First-principles data

Task: estimate the PBEsol on r2SCAN+rVV10 geometries result for perovskite SrTiO3 with 2 Bi for Sr and 2 Sc for Ti in 8 formula units (one quasi-random cell, stress-free, space group Cc, pseudocubic axes a ≤ b ≤ c) (remark: not checked against measurements).
Answer: mean Born effective charge Z*_aa of O -2.96 e, mean Born charge of oxygen in the b direction -2.90 e and mean cc component of the Born effective charge tensor of O -2.90 e

Q: What does PBEsol on r2SCAN+rVV10 geometries give for a rutile TiO2 supercell of 16 formula units containing 1 titanium vacancy and 2 W substituting for Ti (lowest arrangement found, stress-free, space group Fmmm, the ideal rutile cell's axes a ≤ b) (remark: not checked against measurements)?
A: The mean Born effective charge Z*_aa of O is -3.03 e, the mean Born charge of oxygen in the b direction is -3.03 e and the mean cc component of the Born effective charge tensor of O is -3.41 e.

Q: What does PBEsol on r2SCAN+rVV10 geometries give for perovskite CaTiO3 with 1 La for Ca and 1 K for Ca in 8 formula units (lowest arrangement found, stress-free, space group R3, pseudocubic axes a ≤ b ≤ c) (remark: not checked against measurements)?
A: The mean Born effective charge Z*_aa of O is -3.01 e, the mean Born charge of oxygen in the b direction is -3.01 e and the mean cc component of the Born effective charge tensor of O is -3.01 e.